r²SCAN+U predicts that CoCrO$_{3}$ (#161) has a largest atomic magnetic moment of 2.40 Bohr magnetons, a magnetization of 0.76 T and an energy gain of the FM state over the most stable alternative spin configuration of 21 meV per magnetic atom.
HSEsol gives RbAu$_{3}$Se$_{2}$ (#194) a magnetic moment per atom of 0.0 Bohr magnetons per atom.